{"formula": "Mn2Al3In", "sg": "Fmmm, orthorhombic", "xc": "AM05", "remark": "doubtful: it includes the strain energy of another functional's geometry", "energy of mixing from MnAl2 and MnIn2 in the P4/mmm structure [meV/atom]": 40.44}